Computed values

Formula  Symmetry  System  Method  Theoretical E_g [eV]
CuCa₂O₂Br₂  #139  freestanding sheet, 1L  PBE+D3(BJ)  0.0
(112̄0) Ga₂AsBi surface  #160  6.4 Å slab  vdW-DF-cx  0.0